At the r2SCAN with HSE06 band edges level, a C-on-O substitution in AgBi3O2(PO4)2 (P1) (Wyck. 1a, frac. coords. 0.21 0.51 0.73) (remark: further charges may be stable) shows a transition level above valence band (0/-1) of 1.51 eV, a transition level below conduction band (0/-1) of 2.21 eV, a transition level above valence band (-1/-2) of 1.58 eV and a transition level below conduction band (-1/-2) of 2.15 eV.